DFT results

Calculations on the gas-phase electron-impact dissociative ionization MoO2ClBr + e⁻ → Cl⁺ + MoO2Br + 2e⁻ with ωB97M-V//ωB97X-D3(BJ) (remark: not checked against measurements) yield a thermochemical threshold energy at 0 K of 17.09 eV. Calculations on the gas-phase ion-pair formation e⁻ + SH(OiPr) → S(OiPr)⁺ + H⁻ + e⁻ with CCSD(T)//ωB97X-D3(BJ) (remark: not checked against measurements) yield a thermochemical threshold energy at 0 K of 10.99 eV. With rev-vdW-DF2, we obtain for the band of the antisymmetric C-H stretch of CH3 bonded to Si (the lower in wavenumber of 2 such; 2 modes per cell) at the reacting site after the step SiMe3(NMe2) → SiMe3* + NMe2* on bare AlN(10-10) (computational cell 0.9 nm² in area) (remark: the product may have lower forms) a harmonic wavenumber (intensity-weighted mean) of 3004 cm-1. With PBEsol on HSE06 geometries, we obtain for the Al_Si–H_i complex in disilicon dinitride oxide in Cmc21 (charge +1, spin 1/2, about C1 symmetry, nucleus: Si with 1 O at 1.61 Å and 3 N at 1.70 to 1.77 Å, 1.77 Å from the atom with the most spin) (remark: the isotropic part lacks core polarization) an isotropic ²⁹Si hyperfine coupling a of 14.5 MHz and an axial ²⁹Si hyperfine coupling b (A∥ = a + 2b) of 0.15 MHz. With r2SCAN+rVV10, we obtain for an unsupported (100) nanosheet comprising 6 cationic layers of orthorhombic Pca21-Hf0.5Zr0.5O2 (c-axis polarization, alternating hafnium and zirconium planes, uncovered surfaces) (remark: this method missed its lab check) a change from the bulk in the spacing between cation layers 1 and 2 (counted from the polarization's positive face) of 1.1 %, a change from the bulk in the spacing between cation layers 2 and 3 (counted from the polarization's positive face) of 0.8 %, a change from the bulk in the spacing between cation layers 3 and 4 (counted from the polarization's positive face) of 0.5 %, a change from the bulk in the spacing between cation layers 4 and 5 (counted from the polarization's positive face) of 0.8 % and a change from the bulk in the spacing between cation layers 5 and 6 (counted from the polarization's positive face) of 1.5 %. With RPBE, we obtain for the bcc Nb(110) / bcc W(110) junction (bottom-up layer order, up to 2.1% applied strain, close-packed rows parallel) (remark: the same calculation in r2SCAN missed its lab check; an idealized interface) a work of adhesion (between the lower Nb and the upper W) of 5.33 J/m². Calculations on methylsilane adsorbed on dried amorphous SiO2 with 1.4 × 10¹⁴ free OH/cm² and strained, exposed surface Si (1.45 nm² of surface per supercell) with r2SCAN+rVV10 (remark: not checked against measurements; one patch of a glass that a learned potential made; the slab has a lower form) yield a molecular adsorption energy (negative if bound) of -0.41 eV. Calculations on a freestanding [100]-oriented nanowire, 0.8 nm in diameter, of scandium trialuminide in Pm-3m (12 atoms per unit cell, composition Al9Sc3, T = 300 K, transport along the wire axis) with RPBE on rescaled r2SCAN geometries (remark: not checked against measurements) yield a ballistic conductance of 5.07 G₀, a ballistic conductance per cross-sectional area of 0.765 ×10¹⁵ S/m², a ratio to the bulk's ballistic conductance per area of 1.33 and a ratio to the bulk's conductivity (at the same constant relaxation time) of 0.476.